Within r2SCAN+rVV10, a loss peak (mostly the Si-H stretch of SiH bonded to three Si) in the infrared difference spectrum (after less before, reacting groups only, field normal to the surface, 20 cm-1 line width) of the step Si-H* + Hf(NEtMe)4 → Si-NEtMe* + HfH(NEtMe)3 on H/Si(100)-(2×1) at 1 ML coverage (one H on each dimerized Si) (cell covering 1.2 square nanometres) (remark: the product may have lower forms) is found to have a ν̃_harm of 2156 cm-1.
Within rev-vdW-DF2, the band of the bend of OH bonded to Si (the 3rd highest in wavenumber of 3 such; 3 modes per cell) at the reacting site before the step Hf-O-H* + ZrCl4 → Hf-O-ZrCl3* + HCl (earlier: HfCl4 binds at O-H and loses Cl as HCl, then H2O replaces the grafted group's Cl with OH, releasing HCl (three times)) on α-cristobalite SiO2(101) surface with 4.9 single silanol groups per nm² (cell covering 1.6 square nanometres) (remark: such values missed their lab check in r2SCAN+rVV10; less sure, as it couples to atoms that were held) is found to have an intensity-weighted band centre (harmonic) of 887 cm-1.
A loss peak (mostly the twist of NH2 bonded to two Si) in the infrared difference spectrum (after less before, reacting groups only, field normal to the surface, 20 cm-1 line width) of the step N-MoF5* + NH3 → N-MoF4(NH2)* + HF (earlier: MoF6 binds at N-H and loses F as HF; one surface proton had also moved) on β-Si3N4(0001) with 6.0 NH2 and 6.0 NH per nm² (1.5 nm² cell) was studied in r2SCAN+rVV10 (remark: such values missed their lab check in r2SCAN+rVV10; the product may have lower forms), where its ν̃_harm equals 1152 cm-1.